[r2SCAN] Ir2NbMoO8 (iridium niobium molybdenum oxide) [Pm] (remark: doubtful): net magnetic moment = 0.08 μB per atom